Sr2YCu2GaO7 (Ima2), at T = 300 K / r2SCAN / cubic-to-harmonic force ratio in percent at classical thermal displacements: 19 / percent 4-phonon contribution to τ⁻¹ of heat-carrying phonons: 8 / wave-like tunneling share of κ_L in percent: 21